Computed values

Q: What does harmonic transition-state theory on optB88-vdW//rev-vdW-DF2 give for the reaction Ru(dmpd)2* + H* → Ru(dmpd)* + Hdmpd* on Ru(10-11) (Hdmpd: 2,4-dimethyl-1,3-pentadiene, dmpd: 2,4-dimethylpentadienyl) (remark: the same calculation in rev-vdW-DF2 missed its lab check on barriers; the path may rise further; a lower path, on which other bonds change too, may exist; only an estimate, as no saddle converged)?
A: The base-10 logarithm of the per-site forward rate constant in s⁻¹ at 200 °C and unit coverages is 9.1, the base-10 logarithm of the per-site forward rate constant in s⁻¹ at 300 °C and unit coverages is 9.7, the base-10 logarithm of the per-site forward rate constant in s⁻¹ at 400 °C and unit coverages is 10.1 and the log10 of the reverse rate constant in s⁻¹ at 300 °C, per site at unit coverages is -18.0.

Task: estimate the harmonic transition-state theory on r2SCAN+rVV10//rev-vdW-DF2 result for the elementary reaction MoO2Br2(ads) + SiCl3(ads) → MoO2Br(ads) + SiBrCl3(ads) on Mo/Si-terminated tetr-MoSi2(110) (remark: the same calculation in rev-vdW-DF2 missed its lab check on barriers).
Answer: base-10 logarithm of the per-site forward rate constant in s⁻¹ at 200 °C and unit coverages 4.5, base-10 logarithm of the per-site forward rate constant in s⁻¹ at 300 °C and unit coverages 6.0, base-10 logarithm of the per-site forward rate constant in s⁻¹ at 400 °C and unit coverages 7.0 and log10 of the reverse rate constant in s⁻¹ at 300 °C, per site at unit coverages 10.5

Q: What does HSE06 at r2SCAN's lattice give for the Na_Zn-Li_i complex in wurtzite zinc(II) oxide [P6_3mc, #186] (Cs-symmetric defect, net charge 0) (remark: the structure may be metastable in r2SCAN)?
A: The average Li–O bond length over 2 bonds to the defect Li is 1.856 angstrom.

Task: estimate the r2SCAN+rVV10 result for the reaction Hf-O + H2 → Hf-H + H-O of one molecule with one Hf-O bond in non-crystalline Hf2Si2O5N2 (at one 2.17 Å bond picked as typical, with the attacked Hf bonded to 6 O and 1 N, and the leaving O to 1 Si and 2 Hf at angles of 98° and 121° to the bond, with the molecule beside it, before it reacts) (remark: a learned potential made the glass).
Answer: Bader charge on Hf at the site of attack 2.57 e, q_Bader(leaving O) -1.52 e, QTAIM charge of the molecule's attacking H atom 0.12 e and Bader charge of the transferred hydrogen -0.13 e

Task: estimate the PBEsol on r2SCAN geometries result for interstitially incorporated La in amorphous Y2O3 (charge state +3, EF at midgap, averaged over the lowest-energy site of each cell) (remark: not checked against measurements; a learned potential made the glass; the glass settled further in some cells).
Answer: solution energy relative to bulk La -5.25 eV and incorporation energy relative to an isolated La atom -9.99 eV

Task: estimate the TASK result for H interstitial near the amorphous La2O3/amorphous SiO2 interface (z = 5.3 Å into a-La2O3 (z = 0 at interface 2), nearest bonded atoms 1 O at q = +1 and 3 La at q = -1) (remark: one site in one model; shallow levels aren't counted).
Answer: stable charge state at the VBM of amorphous La2O3 1 e and thermodynamically stable charge state for EF at the a-La2O3 CBM -1 e

Task: estimate the r2SCAN molecular dynamics result for the recoil ejection of H from the surface of Si0.5Ge0.5(100)-(2×1), with one H on each dimer atom, then modified (added HCl: 0.8 per nm²) (kick along the outward normal to the H atom, which has 1 H-Ge bond to the surface and lies 0.41 Å below the highest atom, 1.22 nm² cell at 0 K, one trajectory after a recoil of 3.327 eV).
Answer: potential energy change at 2.26 fs 1.02 eV, potential energy change at 5.26 fs 2.29 eV, potential energy change at 9.74 fs 2.82 eV and potential energy change at 16.1 fs 3.04 eV

Q: What does HSE06 give for a Si vacancy near the interface of HfO2 on Si(001) (1.6 Å into the Si from interface 2, the lower (001) face of Si against HfO2, at a site bonded to 4 Si) (remark: one site in one model)?
A: The net spin magnetic moment in charge state 0 is 0.00 μB and the nearest Si–Si spacing across the vacancy for q = 0 is 3.08 angstrom.

Q: What does HSE06 + transition-state theory with r2SCAN prefactors give for hydrogen interstitial defect in a-In-Si-O, In/Si = 5/1 (average over sites) (remark: a learned potential made the glass; not checked against measurements)?
A: The log10 k_hop(100 °C) in s⁻¹, minimum-Ea H⁺ transfer to a neighbouring O, defect charge +1 is 4.7, the log10 k_hop(250 °C) in s⁻¹, minimum-Ea H⁺ transfer to a neighbouring O, defect charge +1 is 7.1 and the log10 k_hop(400 °C) in s⁻¹, minimum-Ea H⁺ transfer to a neighbouring O, defect charge +1 is 8.5.

Task: estimate the HSE06 on r2SCAN+rVV10 geometries result for (Mg, Sn)-codoped AlN in the rocksalt structure (25% and 25% of cation sites, respectively) (no applied stress, one SQS realization with cell contents Al24Mg12Sn12N48) (remark: the same calculation in r2SCAN+rVV10 missed its lab check).
Answer: energy referenced to the wurtzite polymorph 259.9 meV per formula unit

Q: What does r2SCAN give for a Ga atom (neighbours O at 1.80, 1.81, 1.85 and 1.91 Å; nearest metal Ga at 2.85 Å; 2.44 Å from the defect) at interstitial H (charge +1; as a hydroxyl; nearest metals Ga at 2.4 Å, Ga at 2.5 Å, Ga at 2.5 Å, Zn at 2.6 Å and In at 3.1 Å) in amorphous phase of In-Ga-Zn-O with 1:3:2 cation stoichiometry (remark: such values missed their lab check; a learned potential made the glass)?
A: The NQCC C_Q for Ga-71 is -22.6 MHz and the quadrupolar asymmetry parameter ηQ is 0.78.

Task: estimate the PBE0-D3(BJ)//ωB97X-D3(BJ) result for the reaction MoOF4(g) + Si2Cl6(g) → MoO(SiCl3)F3(g) + SiCl3F(g) (remark: not checked against measurements).
Answer: ΔH of reaction at 298 K -36.1 kJ mol⁻¹